DFT results

## BeHg₅S₃Se₃ in P3m1
HSE06 results
remark: doubtful: it includes the strain energy of another functional's geometry
ΔE_f: -0.31 eV per atom

## Rb4ZnCdSiSn in Cm
HSE06 results
ΔE_f: -0.09 eV per atom

## GaNbF₃ in Pm3̄m
PET-MAD-S 1.6 (machine-learned potential) results
ΔE_f: -1.81 eV per atom

## Sc2Co3Sn2 in R3m
BEEF-vdW results
remark: doubtful: it includes the strain energy of another functional's geometry
ΔE_f: -0.40 eV per atom

## ordered Zr₀.₅Ti₀.₅SeS in P2/m
r2SCAN+D3(BJ) results
ΔE_f: -1.57 eV per atom

## AgRb₂Br₇ in I4/mmm
r2SCAN results
ΔE_f: -1.04 eV per atom

## SrNa₄CS in P6̄m2
SCAN results
remark: doubtful: it includes the strain energy of another functional's geometry
ΔE_f: -0.01 eV per atom

## Sn₃CdS₄ in R3̄m
PBEsol results
ΔE_f: -0.47 eV per atom

## MnFeSe₃ in Cmc2₁
MS-B86bl results
remark: doubtful: it includes the strain energy of another functional's geometry
ΔE_f: -0.24 eV per atom

## Zn₆PbS₇ in R3m
PET-OMat-S+D3(BJ) (machine-learned potential) results
ΔE_f: -0.78 eV per atom

## Ta₂HfSiC₄ in P3m1
r2SCAN results
ΔE_f: -0.15 eV per atom

## CuAgCo₅ in I4mm
r2SCAN results
ΔE_f: 0.18 eV per atom